Formula	System	Functional	Remark	Smallest As-Ni spacing around the As solute [angstrom]	Smallest As-Si spacing around the As solute [angstrom]	Bader charge of the arsenic solute [e]	Voronoi volume of the As solute [Å³]
As-on-Si substitution at the coincidence heterointerface of Pnma NiSi(010) and bilayer graphene (BLG)	most stable site, solute coverage 1 atom/1.13 nm², coincidence of 4:21 surface cells, twist angle 12.6°, in-plane strain in graphene of 2.4% and 1%	r²SCAN+rVV10	an idealized interface, with no sites tried inside the graphene	2.33	2.79	-0.15	19.9